We ran r2SCAN on the (010) surface of GdP5 (space group P21/m) (GdP-terminated, with P beneath, from the bulk band edges) and found that its electron affinity is 4.07 eV.

We ran HSE06 on the (110) surface of chalcopyrite AgGaTe2 (Te-terminated, with AgGa beneath, from the bulk band edges) and found that its ionization potential is 5.39 eV.

We ran r2SCAN on the (001) surface of Rh3IrGe4 (space group Pm) (Ge-terminated, with Ir beneath) and found that its work function is 4.65 eV.

When c-HfO2 is calculated with r2SCAN, the nearest neighbours (Hf–O) is 2.19 Å.